Calculated properties

| Crystal | Space group | Case | Theory | Result |
|---|---|---|---|---|
| Ir4Sb4Te3S | R3, rhombohedral | - | GGA-PBEsol | calculated E_gap 0.65 eV |
| Hf4ZrS2Se8 | P3m1, trigonal | point defect Ta_Hf (site 4 of 4), site fraction 1/12 | r2SCAN+D3(BJ) | unit-cell edge length a 3.714 Å; unit cell dimension c 30.67 Å; ⟨d_NN⟩ (dopant site, 6-fold coordination) 2.611 Å; ΔV/V (per-atom volumes) -1.031 % |
| Lu4SnGeTe2 | I-4, tetragonal | - | OFR2 | volume 36.5 Å3/atom |
| SrPd2GaSi | P4/nmm | (100) surface, 6.4 Å film | LDA | calculated E_gap 0.00 eV |